Simulation summary

thermal ALD of Ni on Ni(111) from Ni(dmap)2, then O3, doses: 10 Pa for 2 s then 100 Pa for 10 s, with 5 s purges, dmap: 1-dimethylamino-2-propoxide / a mean-field microkinetic model on rev-vdW-DF2 (worse than guessing on published processes) (remark: this model missed its lab check; the growth of metal is probably false, as such processes give oxides; may miss an oxide, with no Hubbard U; the model has no sink for the precursor's carbon, so any that stays limits growth; saturation is unsure, as dense layers rebuild the surface; no growth of Ni, with solid NiO favoured; that may be false, as this functional puts deposition too far uphill; the precursor alone deposits more if its residues can form a compound) / net Ni atom uptake per ALD cycle at 200 °C 0.00 atoms/nm²
thermal ALD of NiSi on Ni/Si-terminated NiSi(010) (axes b < a < c) from NiCp2, then SiHCl3, then H2, doses: 10 Pa for 2 s then 100 Pa for 10 s then 100 Pa for 10 s, with 5 s purges / a mean-field microkinetic model on r²SCAN+rVV10//rev-vdW-DF2 (worse than guessing on published processes) (remark: this model missed its lab check; growth from the precursor alone may be false; the model has no sink for the precursor's carbon, so any that stays limits growth; some by-products' volatility is assumed; saturation is unsure, as dense layers rebuild the surface; self-limited growth, off the film's composition, with solid C favoured) / net Ni atom uptake per ALD cycle at 400 °C 1.7 atoms/nm² / net Si atom uptake per ALD cycle at 400 °C 0.81 atoms/nm²